We ran r2SCAN meta-GGA on C on S's site next to C on S's site in 2H-WS2 in P63/mmc (2H polytype, at the measured lattice, charge -1, D3h symmetry) and found that its C–C bond length at the defect is 1.749 Å and its net spin magnetic moment is 1 Bohr magnetons.